Simulation summary

Q: What does LAK on r2SCAN geometries give for an In atom (bonded to 6 O; 2.92 Å from the defect) at an O vacancy holding two H (charge 0; as two H on metals; the missing O was bonded to 4 In; nearest metals In at 2.0 Å, In at 2.2 Å, In at 2.3 Å, In at 2.4 Å and In at 3.3 Å) in a-In₂O₃ (remark: such values missed their lab check, which had only other elements; a learned potential made the glass)?
A: The ¹¹⁵In NMR quadrupolar coupling parameter C_Q is 198 MHz.

Q: What does r2SCAN with semicore states give for an In atom (bonded to 6 O at 2.09 to 2.40 Å) in amorphous In-Zn-O with In:Zn = 2:1 (quenched structure 6, no defects) (remark: such values missed their lab check, which had only other elements; a learned potential made the glass)?
A: The ¹¹⁵In NMR quadrupolar coupling parameter C_Q is -280 MHz.